Simulation summary

* HfNi<sub>7</sub>As<sub>2</sub> (I4/mmm): DFT-r2SCAN total DOS at the Fermi energy calculated with SOC 0.38 per eV per atom
* BaFe(PO<sub>4</sub>)(OH) (P2<sub>1</sub>2<sub>1</sub>2<sub>1</sub>): r2SCAN+U volume per atom 12.3 Å^3/atom
* Y<sub>2</sub>PdZn<sub>2</sub> (C2/m): DFT-r2SCAN DOS(E<sub>F</sub>) 0.62 per eV per atom
* SrCd<sub>3</sub>(CO<sub>3</sub>)<sub>4</sub> (R32): DFT-r2SCAN formation energy per atom -1.72 eV per atom
* HgMo6S8 (R-3): DFT-r2SCAN mean Hg Bader volume 23.4 Å^3, mean Mo Bader volume 13.2 Å^3, mean S Bader volume 22.2 Å^3
* Mg3Ag4Zn2 (C2/m): DFT-r2SCAN interband contribution to ε<sub>2</sub> at 0.5 eV 60, interband contribution to ε<sub>2</sub> at 0.75 eV 19, interband contribution to ε<sub>2</sub> at 1 eV 7.3, interband contribution to ε<sub>2</sub> at 1.25 eV 4.8, interband contribution to ε<sub>2</sub> at 1.5 eV 3.0, interband contribution to ε<sub>2</sub> at 2 eV 7.7
* ZrTaFe2 (P4/mmm): DFT-r2SCAN Zr 4d contribution to N(E<sub>F</sub>) in states per eV per Zr atom 0.62, Ta 5d contribution to N(E<sub>F</sub>) in states per eV per Ta atom 0.63, Fe 3d contribution to N(E<sub>F</sub>) in states per eV per Fe atom 0.51
* Ba<sub>3</sub>Zr<sub>2</sub>S<sub>6</sub> (R-3c): r2SCAN+rVV10 elastic stiffness constant C<sub>11</sub> 101 GPa, elastic stiffness constant C<sub>12</sub> 38.5 GPa, elastic stiffness constant C<sub>13</sub> 35.1 GPa, elastic stiffness constant C<sub>33</sub> 131 GPa, elastic stiffness constant C<sub>44</sub> 34.8 GPa, elastic stiffness constant C<sub>14</sub> 3.1 GPa
* SbAsTe<sub>3</sub> (C2/m): r2SCAN+rVV10 Sb 5s PDOS per atom integrated over occupied states 1.9, occupied Sb 5s band centre relative to the VBM -8.86 eV, Sb 5p PDOS per atom integrated over occupied states 2.7, occupied Sb 5p band centre relative to the VBM -4.10 eV, As 4s PDOS per atom integrated over occupied states 1.9, occupied As 4s band centre relative to the VBM -10.97 eV
* rhombohedral gallium technetium oxide GaTc₃O₁₂ (#161): DFT-r2SCAN formation energy per atom -1.52 eV per atom
* ZrPd<sub>12</sub>Sn<sub>3</sub> (P4/mmm): DFT-r2SCAN Re(ε) at 633 nm -3.8, optical dielectric constant (imaginary part, 633 nm) 34
* CsMnBr<sub>3</sub> (R-3m): r2SCAN+U+rVV10 Mn–Br nearest-neighbor distance 2.67 Å, Cs–Br nearest-neighbor distance 3.80 Å
* Li2BaMnV2O8 (P-3): r2SCAN+U shifted to the HSE06 gap photon energy hν at the 1 per micron onset of direct absorption 3.74 eV, theoretical E<sub>onset</sub> − E<sub>g</sub> 0.00 eV, photon energy hν at the 10 per micron onset of direct absorption 3.85 eV, direct optical absorption coefficient α at λ = 589 nm 0.00 per μm, maximum theoretical PV efficiency for a 0.5-micrometer-thick absorber (direct absorption only) 0.4 %
* ZrTi<sub>5</sub>N<sub>6</sub> (C2/m): DFT-r2SCAN elastic stiffness constant C<sub>46</sub> 27.7 GPa
* BaSn5 (Immm): DFT-r2SCAN R(450 nm) 71 %, R(550 nm) 71 %, R(633 nm) 71 %, R(650 nm) 71 %
* Sc<sub>2</sub>Rh (Fd-3m): DFT-r2SCAN electron population outside the atomic regions per formula unit 0.26